YHf4Rh5 in P4/mmm, No. 123; r²SCAN; resistivity–mean free path product along the worst axis: 59.1 ×10⁻¹⁶ Ω m²